Calculated properties

At the PBEsol level, monoclinic ZrMg2O4 (C2/m, monoclinic) shows a bulk elastic modulus of 135 GPa.
At the HSE06 level, tetragonal AlSnY2C (P4/mmm, tetragonal) shows a bulk elastic modulus of 94 GPa.
According to HSE06, cubic InPt4Y (F-43m, cubic) has a bulk elastic modulus of 179 GPa.
According to PBEsol, orthorhombic OsNb11 (Immm, orthorhombic) has a bulk elastic modulus of 199 GPa.
According to PET-MAD-S 1.6 (machine-learned potential), trigonal HfAg2P2 (P-3m1, trigonal) has a bulk elastic modulus of 109 GPa.
According to PBEsol, rhombohedral MgCa4Te5 (R-3m, rhombohedral) has a bulk elastic modulus of 42 GPa.
At the PBEsol level, tetragonal AlIn4AgTe8 (P-42m, tetragonal) shows a bulk elastic modulus of 27 GPa.
According to PET-OMAD-S+D3(BJ) (machine-learned potential), monoclinic Al4InAs2Sb3 (Cm, monoclinic) has a bulk elastic modulus of 58 GPa.
At the PET-OMat-S (machine-learned potential) level, tetragonal Mo2Ti2N3 (I4/mmm, tetragonal) shows a bulk elastic modulus of 271 GPa.
According to PET-OMAD-S (machine-learned potential), rhombohedral CdPb3STe3 (R3m, rhombohedral) has a bulk elastic modulus of 46 GPa.
At the LDA level, orthorhombic TiCdCu2S2Se2 (Fmm2, orthorhombic) shows a bulk elastic modulus of 88 GPa.
According to PBEsol, orthorhombic AlCuPt2 (Pmmm, orthorhombic) has a bulk elastic modulus of 220 GPa.